First-principles data

r2SCAN gives LuNiSn4 (Cmmm) a per-atom electron population of the occupied Sn(5s) states of 1.4, a Sn 5s-band center vs. EF (occupied states) of -7.68 eV, a per-atom electron population of the occupied Sn(5p) states of 2.7 and a Sn 5p-band center vs. EF (occupied states) of -3.59 eV.